formula, system, theory, remark, result
HfO2 on Si(110) with an interfacial SiO2 layer, "O vacancy (charge +2; 3.5 Å into the amorphous HfO2 from the SiO2/HfO2 interface nearest the channel's upper face; nearest its centre are O at 1.3 Å, Hf at 2.0 Å and Hf at 2.0 Å) in a stack", PBEsol on HSE06 geometries, atoms' shifts narrowly missed their lab check; one small model of the interface; includes a wider rearrangement of the stack; atoms move off their sites; the defect has rebonded away from its first site, "initial-state O 1s binding-energy shift caused by the defect (one atom 1.3 Å from the defect's centre) 0.64 eV; initial-state Hf 4f binding-energy shift caused by the defect (one atom 2.0 Å from the defect's centre, the lower in value of 2 sorts there) 0.38 eV; initial-state Hf 4f binding-energy shift caused by the defect (one atom 2.0 Å from the defect's centre, the higher in value of 2 sorts there) 0.45 eV; initial-state O 1s binding-energy shift caused by the defect (one atom 2.2 Å from the defect's centre) 0.33 eV; initial-state O 1s binding-energy shift caused by the defect (one atom 2.4 Å from the defect's centre) 0.53 eV; initial-state O 1s binding-energy shift caused by the defect (one atom 2.5 Å from the defect's centre) 0.26 eV"
orthorhombic Hf0.5Zr0.5O2(100) on amorphous SiO2, "O vacancy with added 2 H (charge +2; at the interface; nearest its centre are H at 1.2 Å, O at 1.9 Å and H at 2.1 Å) in a stack", PBEsol on HSE06 geometries, atoms' shifts narrowly missed their lab check; one small model of the interface; the alloy is an ordered stand-in, initial-state O 1s binding-energy shift caused by the defect (one atom 1.9 Å from the defect's centre) 2.02 eV; initial-state O 1s binding-energy shift caused by the defect (one atom 2.3 Å from the defect's centre) 0.79 eV; initial-state Zr 3d binding-energy shift caused by the defect (one atom 2.3 Å from the defect's centre) 0.83 eV; initial-state Si 2p binding-energy shift caused by the defect (one atom 2.4 Å from the defect's centre) 1.39 eV; initial-state O 1s binding-energy shift caused by the defect (mean over 2 atoms 2.5 Å from the defect's centre) 0.56 eV; initial-state Si 2p binding-energy shift caused by the defect (one atom 2.6 Å from the defect's centre) 0.51 eV